First-principles data

r2SCAN+D3 gives OsC3O3I2 (No. 12) a computed bandgap of 2.28 eV.

HSE06 predicts that FrIF (R-3m) has a computed bandgap of 3.25 eV.

r²SCAN gives Ta3NiSi2C (No. 227) (without spin polarization) a computed bandgap of 0.00 eV.

r²SCAN predicts that Ba2MnHg2As2O2 (No. 139) has a computed bandgap of 0.00 eV.